Formula  Symmetry  Functional  Resistivity times mean free path along worst axis [×10⁻¹⁶ Ω m²]
Nb6W5Al  Immm  r²SCAN  13.7